r²SCAN predicts that tetragonal Y5Cd4Al(112) surface (No. 123) has a work function φ of 3.37 eV.

r²SCAN gives the (001) surface of ZrRhCu (P4/nmm) a work function φ of 4.18 eV.

r2SCAN+rVV10 predicts that monoclinic Sc3Se2S2(001) surface (No. 12) has a work function φ of 4.05 eV.

r²SCAN gives the (101) surface of Ti3O5 (C2/m) a work function φ of 3.25 eV.

r²SCAN predicts that the (111) surface of Mg2ZrSn (P4/mmm) has a work function φ of 4.09 eV.

r²SCAN gives eta-manganese(II) nitride(110) surface (No. 139) a work function φ of 3.54 eV.

r²SCAN predicts that hexagonal MnCuGa(11-24) surface (No. 194) has a work function φ of 4.32 eV.

r²SCAN gives tetragonal MnCo5Ga4(105) surface (No. 123) a work function φ of 4.52 eV.

r²SCAN gives hexagonal KPd2Pb(0001) surface (No. 194) a work function φ of 1.55 eV.

r2SCAN+rVV10 predicts that rhombohedral TlHfSe2(0001) surface (No. 166) has a work function φ of 2.72 eV.

r²SCAN predicts that monoclinic Mg7Pd2Ga2(010) surface (No. 12) has a work function φ of 3.37 eV.

r²SCAN predicts that orthorhombic Ba2Ga3Sn(011) surface (No. 69) has a work function φ of 2.71 eV.

r²SCAN gives monoclinic Ni3RhSi4(012) surface (No. 11) (spin-paired calculation) a work function φ of 4.66 eV.

r²SCAN predicts that the (111) surface of Nb5GaSb2 (I4/mcm) has a work function φ of 4.07 eV.

r²SCAN predicts that orthorhombic Hf4AlC2(023) surface (No. 63) has a work function φ of 3.66 eV.

r2SCAN+rVV10 predicts that rhombohedral In3Se2(0001) surface (No. 166) has a work function φ of 5.30 eV.

r²SCAN predicts that rhombohedral Ti3Co4Zn(11-20) surface (No. 166) has a work function φ of 4.38 eV.

r²SCAN gives tetragonal Zr2CoAl8(112) surface (No. 123) (spin-paired calculation) a work function φ of 4.30 eV.

r²SCAN predicts that tetragonal V4MoMn(110) surface (No. 123) has a work function φ of 4.61 eV.

r²SCAN gives tetragonal Cd11In(110) surface (No. 141) a work function φ of 3.99 eV.

r²SCAN predicts that monoclinic Ta2Ni9Cu(100) surface (No. 12) (spin-paired calculation) has a work function φ of 4.84 eV.

r²SCAN predicts that monoclinic Ni3RuSi2(112) surface (No. 11) (spin-paired calculation) has a work function φ of 4.94 eV.

r2SCAN+rVV10 gives tetragonal HfZnAl2(111) surface (No. 123) a work function φ of 4.59 eV.

r²SCAN predicts that hexagonal Y5Ge3(10-11) surface (No. 193) has a work function φ of 3.09 eV.